Calculated properties

- β-Ga2O3 [C2/m], N on O's site next to Zn on Ga's site, in its lowest form at each charge: DFT-r2SCAN (remark: the pair may not be bound; not checked against measurements) lowest diagonal component of the elastic dipole tensor in its principal axes, for charge state -2 and a Fermi level at the valence band edge (positive if it swells the crystal) 8.3 eV, intermediate principal value of the force dipole tensor (elastic dipole, positive for dilation of the crystal) in the -2 charge state, EF at the valence band top 10.6 eV, largest eigenvalue of the defect force-dipole tensor at charge -2, with the Fermi level at the valence band edge (positive when the defect expands the lattice) 10.8 eV
- La+V co-substituted ZrO2 with the tetragonal P42/nmc structure (cation-site fractions: 3.12% La, 3.12% V), zero external stress, random alloy modelled by one Zr30LaVO64 SQS: HSE06 on r2SCAN+rVV10 geometries (remark: not checked against measurements) HOMO offset relative to the polar orthorhombic Pca2_1 phase, with levels aligned at the anions -0.19 eV, ΔE_CBM vs polar Pca21 phase (anion alignment) 0.71 eV
- Ge–N bond scission by H3PO4(aq) in the GeF3-NH2 cluster model of an oxidized Ge nitride surface, with 3 extra explicit water molecules and 1 M etchant, via an associative route: PBE0-D3(BJ)/SMD//B3LYP-D4 (remark: this method missed its lab check) Gibbs free energy of association of the separated reactants into the reactant complex at 25 °C 23.3 kJ/mol, relative Gibbs energy of intermediate 1 (adduct, 25 °C, separated reactants = 0) -50.6 kJ/mol, Gibbs free energy of TS2 (Ge–O bond formation) relative to the separated reactants at 25 °C -30.8 kJ/mol, Gibbs free energy of the second intermediate (adduct) relative to the separated reactants at 25 °C -89.0 kJ/mol, TS3 free energy relative to infinitely separated reactants (Ge–N scission with 3 H transfers, T = 25 °C) 0.1 kJ/mol, relative free energy of the product complex (PC) at 25 °C, with the sum of the isolated reactants set to zero -77.5 kJ/mol
- amorphous Ga-Zn oxide (Ga:Zn = 1:5), O atom (bonded to 5 Zn at 1.96 to 2.37 Å), defect-free, quenched sample 6: r2SCAN with semicore states (remark: such values missed their lab check; a learned potential made the glass) C_Q(¹⁷O) -2.64 MHz
- amorphous SiO2 surface bearing 4.1 OH per square nanometre, etch step (*O)2Si(OH)2 + HF(g) + H2O(g) → (*O)SiF(OH)2 + *OH + H2O(g) (HF breaking the Si-O back bond, with H2O as the proton's relay), at one SiO₄ unit with initial-state Si–O distances of 1.60, 1.63, 1.64 and 1.64 Å, lateral cell area 1.45 nm²: r2SCAN+rVV10 (remark: not checked against measurements; a better way to the gas may need less; one patch of a glass that a learned potential made; one site of one small amorphous model; the surface is metastable, as it has a lower form) desorption energy (E_des) of the gas-phase product 0.67 eV
- reaction Ru(dmpd)2* → Ru(dmpd)* + dmpd* on Ru(0001) precovered with 5.0 O per nm², 1.59 nm² cell, dmpd: 2,4-dimethylpentadienyl: rev-vdW-DF2 (remark: this method missed its lab check on clean surfaces' barriers; the clean surface's value is doubtful; the clean surface was searched harder than the layer; DFT didn't follow the whole path; it binds differently on the clean surface) change in transition-state energy from the clean surface, with both energies relative to the gas 0.47 eV
- pristine AlN(10-10) surface, reaction TiCl4 → TiCl3* + Cl* (dissociative adsorption), 0.93 nm² supercell: rev-vdW-DF2//r2SCAN+rVV10 (remark: r2SCAN+rVV10 missed its lab check on barriers; other bonds change too; the saddle covers only part of the step) activation barrier from the start of the path 1.23 eV, ETS relative to separated reactants -3.10 eV, backward reaction barrier 0.63 eV
- Ta3N5 [Cmcm], vanadium (V, which isn't a vacancy) on Ta's site, on the 8f site with 6 N neighbours at a mean 2.09 Å: DD-RSH-CAM (remark: less sure for a partly filled d or f shell; this method missed its lab check) (1-/2-) charge transition level above the VBM 1.46 eV, (1-/2-) charge transition level below the CBM 0.85 eV